Simulation summary

* wurtzite GaN (P63mc), interstitial P, neutral, 1 unpaired electron, 1e20 defects/cm³, averaged over directions: PBEsol (partly with r2SCAN force constants) + T-matrix and Boltzmann transport (remark: the same calculation in r2SCAN missed its lab check; leaves out scattering by the defect's spin or reorientation; from a small supercell, whose images affect the defect strongly) decrease in the lattice contribution to the thermal conductivity at 300 K 58 %, defect-induced thermal resistivity at 300 K 6.3 m K/kW
* amorphous phase of In-Ga-Zn-O with 1:1:4 cation stoichiometry, O atom (neighbours Zn at 1.94 Å (which has 5 O), Zn at 2.02 Å (4 O), In at 2.08 Å (5 O), Zn at 2.19 Å (4 O); 2.21 Å from the defect) at an O vacancy with one H 4.2 Å away (charge -1; as H on metal; the missing O was bonded to 1 In and 3 Zn; the metals nearest to the vacant site are Ga at 1.5 Å, In at 1.8 Å, Zn at 2.5 Å, Zn at 2.6 Å and Zn at 3.3 Å): LAK ΔSCF on r2SCAN geometries (remark: not checked against measurements; a learned potential made the glass; metals trap two of the electrons, and in HSE06 such forms are almost never as stable as charge +1; without the cell's charged background, about 0.2 eV higher per unit of positive charge) O 1s core-level binding energy shift relative to the O average in the defect-free film -1.47 eV
* aluminum nitride, tungsten substitutional on aluminum (W$_{Al}$), charge +2, spin 1/2, about Cs symmetry, nucleus: Al with 4 N at 1.87 to 1.96 Å, 3.23 Å from the atom with the most spin: r2SCAN on HSE06 geometries (remark: the isotropic part lacks core polarization) ²⁷Al isotropic hyperfine coupling constant 28.5 MHz, axial part b of the aluminum-27 hyperfine interaction (A∥ = A$_{iso}$ + 2b) 2.88 MHz
* a-Si:H with C_H = 10 at.% (simulation cell: H$_{12}$Si$_{108}$), reaction Si-H + HBr → Si-Br + H2 of one molecule with one Si-H bond, at a 1.5 Å bond chosen as representative, where the Si under attack has one H neighbor at 1.50 Å and three Si at 2.33, 2.35 and 2.48 Å, and the leaving H is bound to 1 Si: r2SCAN+rVV10 (remark: not checked against measurements; a learned potential made the glass; some cells of the glass have a lower form) encounter complex energy relative to the infinitely separated molecule and glass 1.13 eV
* monoclinic hafnium oxide, fluorine substitutional on oxygen neighboring a lutetium substitutional on hafnium (F$_{O}$–Lu$_{Hf}$), q = -1, S = 1/2, 3-fold coordinated O site with a mean Hf–O distance of 2.08 Å, approximate C1 symmetry: DD-PBE0 on HSE06 geometries integrated spin density summed over all F sites 0.01 electrons, integrated spin density summed over all Hf sites 0.63 electrons, integrated spin density summed over all Lu sites 0.00 electrons, integrated spin density summed over all O sites 0.36 electrons
* reaction ZrCp2Cl2* + H* → ZrCpCl2* + CpH* on Si-terminated ZrSi2(021) (axes c < a < b): harmonic transition-state theory on rev-vdW-DF2 (remark: this method missed its lab check on barriers; the barrier may be far too high, as the path may not begin at the reactant's lowest pose; DFT didn't follow the whole path) log10 of the forward rate constant in s⁻¹ at 200 °C, per site at unit coverages -2.0, log10 of the forward rate constant in s⁻¹ at 300 °C, per site at unit coverages 0.7, log10 of the forward rate constant in s⁻¹ at 400 °C, per site at unit coverages 2.5, log10 of the reverse rate coefficient in s⁻¹ per surface site at 300 °C, for unit coverages of the reacting species -5.9
* bare W(110), surface W atom (bonded to 10 W, and to C and Al of the adsorbate; 0.1 Å above the adsorbate-free surface's top heavy atom) beside intact adsorbed AlMe2Cl, coverage 0.88 per nm²: r2SCAN ΔSCF on r2SCAN+rVV10 geometries (remark: its lab check passed, but had no case like this; at best metastable, as a reacted form is lower) E$_B$(W 4f7/2) (E$_F$ = 0, calibrated to one experimental line) 31.31 eV, W 4f7/2 core-level shift with respect to the substrate line -0.08 eV, initial-state part of BE(W 4f7/2) − BE(substrate W 4f7/2) 0.07 eV, final-state component of the W 4f7/2 CLS (referenced to the substrate line) -0.15 eV
* orthorhombic (oIII, Pca2_1) ZrO$_2$ with 3.12% of its oxygen sites left vacant without charge compensation, Zr$_{32}$O$_{62}$ supercell in its lowest-energy orientation, clamped to the -2% biaxially strained (111) plane of the polar phase: LDA (remark: not checked against measurements) shortest axis of the pseudocubic unit cell 4.971 Å, intermediate-length cell edge in the pseudocubic setting 4.981 Å, longest edge of the pseudocubic cell 5.164 Å
* alpha-cristobalite SiO$_2$ (101) surface carrying 4.9 × 10¹⁴ single silanols/cm², band of the skeletal bend at N bonded to two C and Si (mixed with the skeletal bend at Si bonded to two C, N and O; rock of CH3 bonded to C; one mode per cell) at the reacting site after the step O-H* + SiMe3(NEt2) → O-SiMe2(NEt2)* + CH4, cell covering 1.6 square nanometres: PBEsol (remark: not checked against measurements; the product may have lower forms; rough, from few k-points) sum of the two in-plane components of the infrared intensity per cell 29 km/mol
* RuAl (Pm-3m), adsorbed atomic O on the (110) surface, unreconstructed, with the step along [1-11], on the vicinal (5 4 -1) surface with terraces 10.9 Å wide, one O per 10.3 Å of step, with O at the step, bonded to 1 Al of the step's edge, 1 Ru of the step's edge and 1 Ru of the terrace: RPBE on rescaled PBEsol geometries (remark: not checked against measurements) ΔE vs. lowest-energy terrace site -0.07 eV
* baddeleyite (zirconia), calcium substitutional on zirconium neighboring an oxygen vacancy (Ca$_{Zr}$–V$_{O}$), charge +1, spin 1/2, on the O site with 3 Zr at a mean 2.09 Å, about C1 symmetry, nucleus: O with 2 Zr at 2.15 to 2.25 Å and 1 Ca at 2.27 Å, with the most spin: r2SCAN on HSE06 geometries (remark: this charge is never the stable one; in a test radical the isotropic part was over 25% off the all-electron value) ¹⁷O Fermi contact term -87.6 MHz, A$_{dip}$(¹⁷O) (A∥ = A$_{iso}$ + 2A_dip) -112 MHz
* O vacancy occupied by a single H atom in amorphous In-W-Zn-O (In:W:Zn = 3:1:2), q = 0, H–Zn = 1.67 and 1.76 Å, nearest O at 2.68 Å from H: r2SCAN (remark: a learned potential made the glass) net Bader charge of H -0.45 e